First-principles data

| compound | symmetry | case | functional | remark | result |
|---|---|---|---|---|---|
| Ir₂CaSi₂ | I4/mmm, tetragonal | - | Meep, on r2SCAN | - | wire-grid extinction ratio at 365 nm 22.8 dB; wire-grid transmittance at 365 nm 67 % |
| half-Heusler InLiGe | - | - | Meep, on r2SCAN | - | wire-grid extinction ratio at 365 nm 46.6 dB; wire-grid transmittance at 365 nm 60 % |
| Re₃CO | P3̄m1, trigonal | - | Meep, on r2SCAN | - | wire-grid extinction ratio at 365 nm 47.2 dB; wire-grid transmittance at 365 nm 57 % |
| TmNb3O6 | P6322 | - | Meep, on r2SCAN with the gap of HSE06 | - | wire-grid extinction ratio at 365 nm 16.3 dB; wire-grid transmittance at 365 nm 74 % |
| ReMoW₂C₄ | Amm2, orthorhombic | gap: HSE06, wavelength: 365, period: 100, width: 30, height: 150 | Meep, on PBEsol | - | wire-grid extinction ratio at 365 nm 64.5 dB; wire-grid transmittance at 365 nm 58 % |
| PtOsZr₂Sb₂ | P4̄m2, tetragonal | gap: HSE06, wavelength: 365, period: 100, width: 30, height: 150 | Meep, on PBEsol with the gap of HSE06 | - | wire-grid extinction ratio at 365 nm 52.1 dB; wire-grid transmittance at 365 nm 52 % |
| ZrTi2O3 | P-62m | - | Meep, on r2SCAN+U | - | wire-grid extinction ratio at 365 nm 22.1 dB; wire-grid transmittance at 365 nm 65 % |
| Sn₂Ag₃Ge₃P₆ | I4̄3m, cubic | - | Meep, on r2SCAN with the gap of HSE06 | - | wire-grid extinction ratio at 365 nm 51.0 dB; wire-grid transmittance at 365 nm 60 % |
| BeBaSi | P4/nmm, tetragonal | - | Meep, on r2SCAN | - | wire-grid extinction ratio at 365 nm 31.5 dB; wire-grid transmittance at 365 nm 65 % |
| rock-salt SnS | - | - | Meep, on r2SCAN | - | wire-grid extinction ratio at 365 nm 32.9 dB; wire-grid transmittance at 365 nm 69 % |
| Ni₂CoHf₂MgSb₂As | P3m1, trigonal | - | Meep, on r2SCAN with the gap of HSE06 | - | wire-grid extinction ratio at 365 nm 46.5 dB; wire-grid transmittance at 365 nm 59 % |
| Bi₂Mg₂Ca | P3̄m1, trigonal | - | Meep, on r2SCAN with the gap of HSE06 | - | wire-grid extinction ratio at 365 nm 42.3 dB; wire-grid transmittance at 365 nm 63 % |
| LaY3SnSb3 | Pm-3m | - | Meep, on r2SCAN | - | wire-grid extinction ratio at 365 nm 24.9 dB; wire-grid transmittance at 365 nm 66 % |
| HgCdAs4 | F222 | - | Meep, on r2SCAN+rVV10 | - | wire-grid extinction ratio at 365 nm 36.6 dB; wire-grid transmittance at 365 nm 64 % |
| Pt₆TaHf₂ | Cmcm, orthorhombic | - | Meep, on r2SCAN | a lower bound | wire-grid extinction ratio at 365 nm 67.6 dB |
| Be₅CuRe₈ | P4/mmm, tetragonal | - | Meep, on r2SCAN | - | wire-grid extinction ratio at 365 nm 48.6 dB; wire-grid transmittance at 365 nm 59 % |
| IrRe₄W₂ | Cmcm, orthorhombic | - | Meep, on r2SCAN | - | wire-grid extinction ratio at 365 nm 42.9 dB; wire-grid transmittance at 365 nm 63 % |
| WNbGeSi₃ | P4mm, tetragonal | - | Meep, on r2SCAN | - | wire-grid extinction ratio at 365 nm 56.3 dB; wire-grid transmittance at 365 nm 59 % |
| Os₂RuZr₆ | I4/mcm, tetragonal | - | Meep, on r2SCAN | - | wire-grid extinction ratio at 365 nm 36.1 dB; wire-grid transmittance at 365 nm 65 % |
| ScHf2Pt3SnGeBi | Imm2 | - | Meep, on r2SCAN with the gap of HSE06 | - | wire-grid extinction ratio at 365 nm 46.8 dB; wire-grid transmittance at 365 nm 61 % |
| Ir₃V₂MgSb₃ | Imm2, orthorhombic | - | Meep, on r2SCAN with the gap of HSE06 | - | wire-grid extinction ratio at 365 nm 51.3 dB; wire-grid transmittance at 365 nm 59 % |
| PtSi₂ | Cmce, orthorhombic | - | Meep, on r2SCAN | - | wire-grid extinction ratio at 365 nm 38.5 dB; wire-grid transmittance at 365 nm 64 % |
| MnB₄ | P4₂/nmc, tetragonal | - | Meep, on r2SCAN | - | wire-grid extinction ratio at 365 nm 44.4 dB; wire-grid transmittance at 365 nm 50 % |
| NiFe₂TaTi₂As₃ | I4̄m2, tetragonal | - | Meep, on r2SCAN with the gap of HSE06 | - | wire-grid extinction ratio at 365 nm 51.1 dB; wire-grid transmittance at 365 nm 58 % |
| Al₃Tc₃Zr₂Sc₄ | P3̄m1, trigonal | - | Meep, on r2SCAN | - | wire-grid extinction ratio at 365 nm 40.5 dB; wire-grid transmittance at 365 nm 64 % |
| Ir₂Er₇Se₂ | Imm2, orthorhombic | - | Meep, on r2SCAN | - | wire-grid extinction ratio at 365 nm 24.0 dB; wire-grid transmittance at 365 nm 66 % |